* MgO(100) slab, bare before O was replaced by 2 Cl at 0.7 per nm², recoil ejection of Mg from the surface, kick along the outward normal to the Mg atom, which has 4 Mg-O and 1 Mg-Cl bonds to the surface and lies 2.45 Å below the highest atom, 1.41 nm² cell at 0 K, one trajectory after a recoil of 12.66 eV: r²SCAN molecular dynamics site-projected magnetic moment of the Mg (atomic spheres) at 5.43 fs 0.00 μB, site-projected magnetic moment of the Mg (atomic spheres) at 11.16 fs 0.00 μB, site-projected magnetic moment of the Mg (atomic spheres) at 16.38 fs 0.00 μB, site-projected magnetic moment of the Mg (atomic spheres) at 23.49 fs 0.00 μB, site-projected magnetic moment of the Mg (atomic spheres) at 32.1 fs 0.13 μB, site-projected magnetic moment of the Mg (atomic spheres) at 40.68 fs 0.20 μB